Calculations on ordered Hf0.5Zr1.5MoSi2 [Imma] with DFT (PBEsol) yield a computed electronic band gap of 0.00 eV.